DFT results

A free-standing 0.91 nm thick (111) film of Mo (Im-3m) (10 atomic layers, 300 K, current along [10-1]) was studied in RPBE on rescaled r²SCAN geometries (remark: not checked against measurements), where its ballistic conductance per unit width for a Fermi level shift of -0.2 eV equals 7.80 G₀/nm, its ballistic conductance per unit width for a Fermi level shift of -0.1 eV equals 7.33 G₀/nm, its ballistic conductance per unit width for a Fermi level shift of +0.1 eV equals 7.14 G₀/nm and its ballistic conductance per unit width for a Fermi level shift of +0.2 eV equals 6.66 G₀/nm.
Within PBEsol + non-self-consistent spin-orbit coupling on rescaled r²SCAN geometries, a free-standing 0.67 nm thick (112) film of tetragonal tantalum arsenide (TaAs) (I41md, no. 109) (6 atomic layers, unlike faces with the top one Ta-terminated, 300 K, current along [11-1]) (remark: not checked against measurements; functionals differ widely on its moments; very sensitive to the Fermi level) is found to have a ballistic electrical conductance per unit transverse length of 1.77 G₀/nm, a conductance per unit cross-section in the ballistic limit of 0.204 ×10¹⁵ S/m², an area-normalized ballistic conductance relative to bulk of 8.82 and a conductivity normalised by its bulk value at the same constant τ of 4.78.
A free-standing 0.96 nm thick (100) film of cubic iridium (Ir) (Fm-3m, no. 225) (5 atomic layers, 300 K, current along [001]) was studied in RPBE on rescaled r²SCAN geometries (remark: not checked against measurements), where its ballistic electrical conductance per unit transverse length equals 21.5 G₀/nm, its conductance per unit cross-section in the ballistic limit equals 1.71 ×10¹⁵ S/m², its area-normalized ballistic conductance relative to bulk equals 0.852 and its conductivity normalised by its bulk value at the same constant τ equals 0.706.
A free-standing 1.21 nm thick (110) film of cubic nickel monoaluminide (NiAl) (Pm-3m, no. 221) (6 atomic layers, with 8.6 Cl atoms/nm² adsorbed in an ordered layer on the top face, 300 K, current along [001]) was studied in RPBE on rescaled r²SCAN geometries (remark: not checked against measurements; the adsorbed atoms are so close that they probably repel and overlap), where its ballistic electrical conductance per unit transverse length equals 14.0 G₀/nm, its conductance per unit cross-section in the ballistic limit equals 0.875 ×10¹⁵ S/m², its area-normalized ballistic conductance relative to bulk equals 0.906, its conductivity normalised by its bulk value at the same constant τ equals 0.683 and its ballistic conductance normalized to the clean-film value in the same crystallographic direction equals 0.899.
Within PBEsol on rescaled r²SCAN geometries, a free-standing 5.01 nm thick (100) film of cubic copper (Cu) (Fm-3m, no. 225) (28 atomic layers, 300 K, current along [001]) (remark: not checked against measurements) is found to have a ballistic electrical conductance per unit transverse length of 70.8 G₀/nm, a conductance per unit cross-section in the ballistic limit of 1.10 ×10¹⁵ S/m², an area-normalized ballistic conductance relative to bulk of 0.983 and a conductivity normalised by its bulk value at the same constant τ of 0.964.
A free-standing 0.64 nm thick (0001) film of hexagonal ruthenium metal (Ru) (P63/mmc, no. 194) (3 atomic layers, with 7.9 H atoms/nm² adsorbed in an ordered layer on the top face, 300 K, current along [1-100]) was studied in PBEsol on rescaled r²SCAN geometries (remark: not checked against measurements), where its ballistic electrical conductance per unit transverse length equals 12.6 G₀/nm, its conductance per unit cross-section in the ballistic limit equals 1.54 ×10¹⁵ S/m², its area-normalized ballistic conductance relative to bulk equals 1.08, its conductivity normalised by its bulk value at the same constant τ equals 0.853 and its ballistic conductance normalized to the clean-film value in the same crystallographic direction equals 0.947.
Within r2SCAN meta-GGA, a free-standing 0.64 nm thick (110) film of cubic AlIr (Pm-3m, no. 221) (3 atomic layers, with 7.9 F atoms/nm² adsorbed in an ordered layer on the top face, 300 K, current along [1-10]) (remark: not checked against measurements) is found to have a ballistic conductance per unit width for a Fermi level shift of -0.2 eV of 4.75 G₀/nm, a ballistic conductance per unit width for a Fermi level shift of -0.1 eV of 4.43 G₀/nm, a ballistic conductance per unit width for a Fermi level shift of +0.1 eV of 3.07 G₀/nm and a ballistic conductance per unit width for a Fermi level shift of +0.2 eV of 2.81 G₀/nm.
A free-standing 1.9 nm thick (110) film of RuAl (Pm-3m) (9 atomic layers, with 7.9 F atoms/nm² adsorbed in an ordered layer on the top face, 300 K, current along [001]) was studied in RPBE on rescaled r²SCAN geometries (remark: not checked against measurements), where its ballistic conductance per unit width for a Fermi level shift of -0.2 eV equals 28.7 G₀/nm, its ballistic conductance per unit width for a Fermi level shift of -0.1 eV equals 28.4 G₀/nm, its ballistic conductance per unit width for a Fermi level shift of +0.1 eV equals 26.3 G₀/nm and its ballistic conductance per unit width for a Fermi level shift of +0.2 eV equals 22.5 G₀/nm.